DFT results

| compound | space group | functional | remark | energy of mixing from SrIr2O6 and SrRh2O6 in the P-31m structure [meV/atom] |
|---|---|---|---|---|
| trigonal RhIrSrO6 | P312 | TPSS | doubtful: it includes the strain energy of another functional's geometry | -25.71 |